Q: What does rev-vdW-DF2 give for adsorbed Ru(CH2C(CH)CH2) on Ru(0001)?
A: The net charge of the adsorbed species by Bader analysis is -0.42 e, the ΔΦ upon adsorption (1 adsorbate per 1.02 nm²) is -0.78 eV and the largest harmonic frequency of the adsorbed species is 3059 cm⁻¹.

Q: What does rev-vdW-DF2 give for MoHOCl2 adsorbed on the Mo (110) facet (remark: a pose with a barely broken bond is lower; some starts fell apart, so it may be short-lived)?
A: The net charge of the adsorbed species by Bader analysis is -2.00 e, the ΔΦ upon adsorption (1 adsorbate per 1.12 nm²) is -0.23 eV and the largest harmonic frequency of the adsorbed species is 1115 cm⁻¹.

Q: What does rev-vdW-DF2 give for CHCHCHCHCHO adsorbed on the Ir (111) facet (remark: some starts fell apart, so it may be short-lived)?
A: The net charge of the adsorbed species by Bader analysis is -0.60 e, the ΔΦ upon adsorption (1 adsorbate per 1.03 nm²) is -0.85 eV and the largest harmonic frequency of the adsorbed species is 3061 cm⁻¹.

Q: What does r2SCAN+rVV10 give for BCl2-adsorbed α-cristobalite SiO2 (101) surface, 4.9 single silanol groups/nm² (molecular adsorption, coverage 0.61 nm⁻²) (remark: at best metastable, as a reacted form is lower in r2SCAN+rVV10)?
A: The net charge of the adsorbed species by Bader partitioning is 0.03 e, the VL shift upon adsorption is 0.47 eV and the adsorbate magnetic moment, Hirshfeld spin analysis, magnitude is 0.88 μB.